{"compound": "orthorhombic HgCo2Gd2", "space_group": "Cmmm", "method": "DFT-r2SCAN", "Vzz(Gd) [×10²¹ V/m²]": -7.77, "asymmetry parameter of the electric field gradient at Gd": 0.44, "magnitude of the Gd quadrupole coupling constant [MHz]": 239, "maximum gadolinium nuclear quadrupole resonance (NQR) frequency [MHz]": 123, "Vzz(Co) [×10²¹ V/m²]": -3.34, "asymmetry parameter of the electric field gradient at Co": 0.08}